Computed values

| formula | symmetry | theory | energy difference ΔE with respect to the R3m phase [meV/atom] |
|---|---|---|---|
| 4H-SiC | P63mc | GFN1-xTB (tight binding) | 4.22 |